First-principles data

Compound	Space group	Theory	Reflectivity at 450 nm [%]	Reflectivity at 550 nm [%]	Reflectivity at 633 nm [%]	Reflectivity at 650 nm [%]
orthorhombic BaCaCuGeSi2	Fmmm	r2SCAN	42	43	41	41
hexagonal ScCu2In	P63/mmc	r2SCAN	50	51	51	52
BaPdAgAu	R3m	r2SCAN	42	43	46	47
tetragonal Sr2ZnSbO6	I4/m	r2SCAN	4	2	2	4
hexagonal BaCu3Te3	P63/m	r2SCAN+rVV10	31	24	19	17
monoclinic Hf2Zr2N3	C2/m	r2SCAN	53	61	60	59
cubic Mg3Rh2Ga	Fd-3m	r2SCAN	60	54	56	56
LuPt	Pnma	r2SCAN	48	44	49	50
YPd9Au2	P4/mmm	r2SCAN	54	55	62	64
rhombohedral AlB	R3m	r2SCAN	75	82	80	80
orthorhombic BaSrCuSi3	Fmmm	r2SCAN	40	39	36	36
tetragonal CaLa3Au4	I4/mmm	r2SCAN	35	65	63	60
trigonal La2Pd6Sn	P-3m1	r2SCAN	49	50	54	53
tetragonal Sr3Ta2O7	I4/mmm	r2SCAN	4	16	66	65
monoclinic Sc6P2N	P21/c	r2SCAN	29	36	40	41
β-TiFeH	Pmma	r2SCAN	49	46	45	45
monoclinic W2MoAl4Ge2	C2	r2SCAN	44	44	45	46
YRh5In4	P4/mmm	r2SCAN	46	47	50	50
tetragonal Zr5SnP2	I4/mcm	r2SCAN	44	46	50	51
tetragonal Sc3Sn	I4/mmm	r2SCAN	45	52	51	51
cubic Sc2IrZn	Fm-3m	r2SCAN	37	32	40	41
rhombohedral Ta2VCr3	R-3m	r2SCAN	65	64	64	64
orthorhombic Ba3AgAu3	Imm2	r2SCAN	44	49	50	51
tetragonal ScTiRh4Al2	P4/mmm	r2SCAN	42	45	53	53
orthorhombic V5As	Cmmm	r2SCAN	54	53	54	55
orthorhombic La2NiAg3	Pmm2	r2SCAN	56	52	56	58
La6SbSe5	C2/m	r2SCAN+rVV10	23	19	13	14
LaNi2P2	P4/nmm	r2SCAN	45	44	48	49
tetragonal Au9Zn4	I4/m	r2SCAN	60	68	78	81
orthorhombic AgPdSnSe4	Imma	r2SCAN	33	34	36	37
cubic Sc6Ti7Ni16	Fm-3m	r2SCAN	50	54	57	56
TaTe5	Cmcm	r2SCAN+rVV10	41	42	42	43